{"compound": "rhombohedral ordered PbZr0.5Ti0.5O3", "space_group": "R3m", "system": "point defect Ca_Zr", "method": "DD-RSH-CAM", "remark": "this charge state isn't settled", "d_min(Ca–O), q = +2 [angstrom]": 2.21, "distance of the Ca atom from the lattice site, charge +2 [angstrom]": 0.09, "d_min(Ca–O), q = +1 [angstrom]": 2.15, "distance of the Ca atom from the lattice site, charge +1 [angstrom]": 0.19, "d_min(Ca–O), q = -2 [angstrom]": 2.18, "distance of the Ca atom from the lattice site, charge -2 [angstrom]": 0.08}